{"compound": "cobalt-containing Σ = 5 (001) twist boundary in face-centred cubic Cu", "system": "with 1.56 solute atoms per square nanometre", "method": "r2SCAN", "remark": "this method missed its lab check; the functionals disagree on the sign", "segregation energy at the most stable site, relative to the most stable site in bulk Cu (negative = bound) [eV]": -0.07}